1. hafnium iron tin germanide HfFe5Sn2Ge2 (Cm): MACE-MPA-0 (machine-learned potential) bulk modulus 83 GPa
2. tantalum rhenium molybdenum phosphide Ta2ReMoP4 (Pmm2): PET-OMAD-S (machine-learned potential) bulk modulus 217 GPa
3. molybdenum iridium silicide MoIrSi (F-43m): DFT-PBEsol bulk modulus 237 GPa
4. intermetallic LiMgBi (P4/nmm): DFT-PBEsol bulk modulus 37 GPa
5. nickel zinc germanide Ni2ZnGe (Fm-3m): DFT (LDA) bulk modulus 194 GPa
6. TiSiC2 (P63mc): PET-OMat-S+D3(BJ) (machine-learned potential) bulk modulus 182 GPa
7. lithium calcium gallium arsenide LiCa4GaAs4 (Cm): PET-OMat-S (machine-learned potential) bulk modulus 41 GPa
8. intermetallic CoIn2Ni (P4/mmm): MACE-MPA-0 (machine-learned potential) bulk modulus 122 GPa